Simulation summary

Compound & Case & Method & Remark & Result \\
\hline
Co ad-cluster of 5 atoms on Co(0001) & most stable structure located, not reacted with the substrate & r2SCAN+rVV10 & this method missed its lab check; the reference is hcp Co, though this method puts fcc lower & ΔE per atom relative to bulk metal 0.62 eV \\
6-atom Pd cluster on the Cu(111) surface & most stable structure located, not reacted with the substrate & RPBE & the same calculation in r2SCAN+rVV10 missed its lab check; a larger cell may hold a lower, longer shape; this method wrongly makes the bulk metal magnetic & ΔE per atom relative to bulk metal 0.23 eV \\
W_2/1T-PtSe2 (monolayer) & most stable structure located, not reacted with the substrate & rev-vdW-DF2 & the same calculation in r2SCAN+rVV10 missed its lab check; rests on an intact structure that is metastable against reacting with the surface; the flat form isn't level & ΔE per atom relative to bulk metal 4.69 eV; E_bind per atom, free-atom reference (positive = stable) 4.04 eV \\
Cu_5 adsorbed on TMS-functionalized α-cristobalite SiO2(101) (2.4 O-TMS and 2.4 OH groups per nm²) & most stable structure located, not reacted with the substrate & r2SCAN+rVV10 & this method missed its lab check; may include a change of the surface itself; an atom lies within the surface & ΔE per atom relative to bulk metal 1.88 eV; E_bind per atom, free-atom reference (positive = stable) 2.26 eV; E_frag (3 + 2 atoms, fragments adsorbed) 1.48 eV \\
Ta_5 cluster on the clean Ti-terminated TiN(111) surface & most stable structure located, not reacted with the substrate & r2SCAN+rVV10 & this method missed its lab check; the slab's magnetism may be an artefact & ΔE per atom relative to bulk metal 1.16 eV; E_bind per atom, free-atom reference (positive = stable) 7.15 eV; E_frag (3 + 2 atoms, fragments adsorbed) 1.36 eV \\
cluster of 6 Re atoms on a WSe2 monolayer & most stable structure located, not reacted with the substrate & r2SCAN+rVV10 & this method missed its lab check & ΔE per atom relative to bulk metal 3.44 eV; E_bind per atom, free-atom reference (positive = stable) 4.52 eV \\
4-atom Ir cluster on CH3-terminated Si(111), with one CH3 per top-layer Si atom & most stable structure located, not reacted with the substrate & rev-vdW-DF2 & the same calculation in r2SCAN+rVV10 missed its lab check & ΔE per atom relative to bulk metal 3.71 eV; E_bind per atom, free-atom reference (positive = stable) 4.00 eV \\
Cu4/MoS2 monolayer, freestanding, with 1 in 16 top S atoms vacant & most stable structure located, not reacted with the substrate & DFT-PBEsol & the same calculation in r2SCAN+rVV10 missed its lab check & ΔE per atom relative to bulk metal 1.00 eV; E_bind per atom, free-atom reference (positive = stable) 3.08 eV \\
InP(110)-supported Co_2 cluster (bare support) & best structure found, including reacted configurations & r2SCAN+rVV10 & this method missed its lab check; an atom lies within the surface; it reacts with the surface, and a lower structure may well be missing; the reference is hcp Co, though this method puts fcc lower & ΔE per atom relative to bulk metal 1.15 eV \\
Pt_5 on clean monoclinic HfO2(-111) & most stable structure located, not reacted with the substrate & r2SCAN+rVV10 & this method missed its lab check & ΔE per atom relative to bulk metal 1.64 eV; E_bind per atom, free-atom reference (positive = stable) 4.47 eV; E_frag (3 + 2 atoms, fragments adsorbed) 1.89 eV \\
AlN(10-10)-supported Ta_3 cluster (bare support) & most stable structure located, not reacted with the substrate & rev-vdW-DF2 & the same calculation in r2SCAN+rVV10 missed its lab check; the flat form isn't level & ΔE per atom relative to bulk metal 2.33 eV; E_bind per atom, free-atom reference (positive = stable) 5.92 eV \\
Ru_3 cluster on hydroxylated α-Al2O3(0001) with 15.3 bridging OH groups per nm² & most stable structure located, not reacted with the substrate & rev-vdW-DF2 & the same calculation in r2SCAN+rVV10 missed its lab check & ΔE per atom relative to bulk metal 4.02 eV; E_bind per atom, free-atom reference (positive = stable) 3.14 eV \\
supported Mo_2 cluster on NH2- and NH-covered β-Si3N4(10-10) (4.5 and 4.5 per nm², respectively) & most stable structure located, not reacted with the substrate & DFT-PBEsol & the same calculation in r2SCAN+rVV10 missed its lab check; may include a change of the surface itself & ΔE per atom relative to bulk metal 3.92 eV; E_bind per atom, free-atom reference (positive = stable) 3.20 eV \\
4-atom Pd cluster on the W(110) surface & most stable structure located, not reacted with the substrate & r2SCAN+rVV10 & this method missed its lab check; this method wrongly makes the bulk metal magnetic & ΔE per atom relative to bulk metal -0.70 eV \\
a 3-atom Pt cluster on bare cubic TaN(100), distorted & lowest form found, unreacted with the surface & r2SCAN+rVV10 & this method missed its lab check; the slab's magnetism may be an artefact; a soft, vacancy-free slab, unlike the real crystal & ΔE per atom relative to bulk metal 0.53 eV; E_bind per atom, free-atom reference (positive = stable) 5.58 eV \\
3-atom Cu cluster on the Ru(0001) surface & most stable structure located, not reacted with the substrate & r2SCAN+rVV10 & this method missed its lab check & ΔE per atom relative to bulk metal 0.28 eV; E_bind per atom, free-atom reference (positive = stable) 3.86 eV \\
2-atom Ir cluster on bare Si0.5Ge0.5(100), with buckled dimers (p(2×2)) & best structure found, including reacted configurations & DFT-PBEsol & the same calculation in r2SCAN+rVV10 missed its lab check; may include a change of the surface itself; an atom lies within the surface; it reacts with the surface, and a lower structure may well be missing & ΔE per atom relative to bulk metal 0.63 eV; E_bind per atom, free-atom reference (positive = stable) 7.74 eV \\
Au_2/1T-HfS2 (monolayer) & most stable structure located, not reacted with the substrate & DFT-PBEsol & the same calculation in r2SCAN+rVV10 missed its lab check & ΔE per atom relative to bulk metal 1.68 eV; E_bind per atom, free-atom reference (positive = stable) 2.05 eV \\
RuO2(110)-supported Ir_4 cluster (bare support) & most stable structure located, not reacted with the substrate & RPBE & the same calculation in r2SCAN+rVV10 missed its lab check; the slab's magnetism may be an artefact & ΔE per atom relative to bulk metal 1.81 eV; E_bind per atom, free-atom reference (positive = stable) 4.72 eV \\
IrO2(110)-supported Ru_6 cluster (bare support) & most stable structure located, not reacted with the substrate & RPBE & the same calculation in r2SCAN+rVV10 missed its lab check; the thin slab distorts & ΔE per atom relative to bulk metal 1.15 eV; E_bind per atom, free-atom reference (positive = stable) 4.83 eV; E_frag (4 + 2 atoms, fragments adsorbed) 1.85 eV; E_frag (3 + 3 atoms, fragments adsorbed) 3.44 eV \\